Calculated properties

1. (010) ordered Cd0.25Zn0.75Te surface in Cm, no. 8, 8.7 Å thick film: DFT-r2SCAN E_surf 0.28 J/m^2
2. MoGe5N8 in Pmna, no. 53, two solute atoms far from each other: DFT-PBEsol (remark: doubtful) defect pairing energy (negative when pairing is favourable) -0.286 eV
3. BaNb4O6 in P4/mmm, Pb substituting for Nb (5-fold site), 25% Pb: r2SCAN+SOC near-Fermi-level density of states (DOS, window half-width ≈ 0.4 eV) 0.134 states/eV per atom
4. Mg3Ru2Ga3 in P-62m, Ni substituting for Ru, 1 in 6: r2SCAN+rVV10 ΔE_sub 0.12 eV
5. Ti3GaO in Cmcm, no. 63, Zr-on-Ti substitution (Zr_{Ti}) (site 2 of 2), 1 in every 18 substituted: DFT-r2SCAN lattice parameter a 3.132 Å, b 10.59 Å, lattice parameter c 8.228 Å, average of the 2 shortest interatomic distances from the doping site 2.212 Å, ΔV_atom/V_atom 1.565 %
6. BaCuAlSi2 in I-4m2, no. 119: PET-MAD-S 1.6 (machine-learned potential) cell volume per atom 19.8 Å3/atom
7. Hf3SnN2 in P63/mmc: HISS near-Fermi-level density of states (DOS, window half-width ≈ 0.4 eV) 0.221 states/eV per atom
8. Ag2CdSiTe4 in I-42m, no. 121: DFT-PBEsol incompressibility 47 GPa